Computed values

r²SCAN predicts that the (001) surface of HfVN2 (space group Pmmn) (5.1 Å film) has a density of states within about 0.2 eV of the Fermi level of 0.729 states/eV per atom.

When TiC (Fm-3m) is measured, a = 4.31 Å (recommended value from several X-ray determinations). GGA-PBEsol predicts that rock-salt TiC (space group Fm-3m) has a lattice constant a of 4.300 Å.

GGA-PBE predicts that the (11-20) surface of Sn2Pb3Si3 (space group P3m1) (6.6 Å film) has a mean distance to the nearest neighbour of 2.692 Å, a distance between the film's outermost nuclei of 5.344 Å and a shortest distance between two atoms of 2.390 Å.

GGA-PBEsol predicts that orthorhombic Ag1 Al8 Cu1 Ni6 (space group Cmmm) has a volume of 12 Å³ per atom.